First-principles data

formula, symmetry, functional, result
As2TeS2, C2/m, rev-vdW-DF2, volume 24.1 Å³ per atom
MnO5V2, Cmcm, hybrid DFT (HSE06), largest atomic moment 4.03 μB; magnetisation 0.00 T; lead of parallel spins over the best other order -19 meV per magnetic atom
double perovskite Ba2O6SbY, -, the RPA on the bulk modulus (on r2SCAN's orbitals), bulk modulus by the RPA 147 GPa
Ga7N8Sc (021), Cm, DFT (r2SCAN), surface energy 1.72 J/m²